At the DFT-HSE06 level, Pb2ZnSnTe4 (R-3m) shows a volume per atom of 31.0 Å3/atom.